DFT results

- monoclinic HfO2 (space group P21/c), S on O's site next to interstitial Li: HSE06 hybrid DFT (remark: a level of S_O–Li_i may be missing) M_tot (q = +3) 0 μ_B, M_tot (q = +1) 0 μ_B